When a Ga2S3 monolayer in the α-In2Se3 structural family (at +1% biaxial strain, uniform polarization reversal at fixed lattice, starting with the fourfold metal below and sixfold above, s is the path length over all atoms) is calculated with r²SCAN+rVV10 (remark: not checked against measurements), the height of the middle anion above the metals' mean at s = 2.09 Å is 0.00 Å.